## InBi (P4/nmm, No. 129), r2SCAN-optimized geometry
r²SCAN + spin-orbit coupling results
remark: without dispersion, so weakly bound layers or chains may lie too far apart
ballistic conductance per area (across the (001) plane): 0.0509 ×10¹⁵ S/m²
ballistic conductance per area (across the (100) plane): 0.0722 ×10¹⁵ S/m²
ballistic conductance per area (across the (110) plane): 0.0798 ×10¹⁵ S/m²
ballistic conductance per area (across the (101) plane): 0.0659 ×10¹⁵ S/m²
ballistic conductance per area (across the (111) plane): 0.0739 ×10¹⁵ S/m²

## half-Heusler MgNiBi (F-43m, No. 216)
LAK results
remark: not checked against measurements
ballistic conductance per area (across the (001) plane): 0.667 ×10¹⁵ S/m²
ballistic conductance per area (across the (110) plane): 0.655 ×10¹⁵ S/m²
ballistic conductance per area (across the (111) plane): 0.684 ×10¹⁵ S/m²
ballistic conductance per area (mean over all planes): 0.669 ×10¹⁵ S/m²

## Al4Ca (I4/mmm, No. 139)
GGA-PBEsol results
remark: not checked against measurements
ballistic conductance per area (across the (001) plane): 0.310 ×10¹⁵ S/m²
ballistic conductance per area (across the (100) plane): 0.486 ×10¹⁵ S/m²
ballistic conductance per area (across the (110) plane): 0.490 ×10¹⁵ S/m²
ballistic conductance per area (across the (101) plane): 0.466 ×10¹⁵ S/m²
ballistic conductance per area (across the (111) plane): 0.481 ×10¹⁵ S/m²
ballistic conductance per area (mean over all planes): 0.436 ×10¹⁵ S/m²

## Nb3Al2C (P4_132, No. 213), r2SCAN-optimized geometry
LAK results
ballistic conductance per area (across the (001) plane): 0.228 ×10¹⁵ S/m²
ballistic conductance per area (across the (110) plane): 0.217 ×10¹⁵ S/m²
ballistic conductance per area (across the (111) plane): 0.218 ×10¹⁵ S/m²

## EuGe2-type SrGe2, r2SCAN-optimized geometry
HSE results
ballistic conductance per area (across the (0001) plane): 0.0437 ×10¹⁵ S/m²
ballistic conductance per area (across the (10-10) plane): 0.0766 ×10¹⁵ S/m²
ballistic conductance per area (across the (11-20) plane): 0.0767 ×10¹⁵ S/m²
ballistic conductance per area (across the (10-11) plane): 0.0666 ×10¹⁵ S/m²

## Na2In (C222_1, No. 20), crystal structure from r2SCAN, cell edges a, c, b in order of increasing length
r²SCAN + spin-orbit coupling results
remark: its Fermi surface is small, so slight doping could change this greatly
ballistic conductance per area (across the (111) plane): 0.0250 ×10¹⁵ S/m²

## Ti3Pt5 (Ibam, No. 72), crystal structure from r2SCAN, cell edges a, c, b in order of increasing length
r²SCAN results
ballistic conductance per area (across the (111) plane): 0.387 ×10¹⁵ S/m²

## Cu2Al3 (P-3m1, No. 164), r2SCAN-optimized geometry
r²SCAN results
ballistic conductance per area (across the (0001) plane): 0.542 ×10¹⁵ S/m²
ballistic conductance per area (across the (10-10) plane): 0.564 ×10¹⁵ S/m²
ballistic conductance per area (across the (11-20) plane): 0.557 ×10¹⁵ S/m²
ballistic conductance per area (across the (10-11) plane): 0.558 ×10¹⁵ S/m²

## SrNi2P2 (I4/mmm), r2SCAN structure
r²SCAN + spin-orbit coupling results
ballistic conductance per area (across the (001) plane): 0.376 ×10¹⁵ S/m²
ballistic conductance per area (across the (100) plane): 0.813 ×10¹⁵ S/m²
ballistic conductance per area (across the (110) plane): 0.802 ×10¹⁵ S/m²
ballistic conductance per area (across the (101) plane): 0.784 ×10¹⁵ S/m²
ballistic conductance per area (across the (111) plane): 0.787 ×10¹⁵ S/m²

## Y2Ni3Si5 (Ibam, No. 72), crystal structure from r2SCAN, cell edges c, a, b in order of increasing length
GGA-PBEsol results
ballistic conductance per area (across the (001) plane): 0.342 ×10¹⁵ S/m²
ballistic conductance per area (across the (100) plane): 0.240 ×10¹⁵ S/m²
ballistic conductance per area (across the (010) plane): 0.315 ×10¹⁵ S/m²
ballistic conductance per area (across the (110) plane): 0.278 ×10¹⁵ S/m²
ballistic conductance per area (across the (101) plane): 0.318 ×10¹⁵ S/m²
ballistic conductance per area (across the (011) plane): 0.343 ×10¹⁵ S/m²

## MnP-type PdGe, geometry optimized at the r²SCAN level, axis convention b < a < c
GGA-PBEsol results
ballistic conductance per area (across the (111) plane): 0.515 ×10¹⁵ S/m²

## Nb4N5 (I4/m), r2SCAN structure
HSE results
ballistic conductance per area (across the (001) plane): 0.740 ×10¹⁵ S/m²
ballistic conductance per area (across the (100) plane): 0.230 ×10¹⁵ S/m²
ballistic conductance per area (across the (110) plane): 0.241 ×10¹⁵ S/m²
ballistic conductance per area (across the (101) plane): 0.670 ×10¹⁵ S/m²
ballistic conductance per area (across the (111) plane): 0.619 ×10¹⁵ S/m²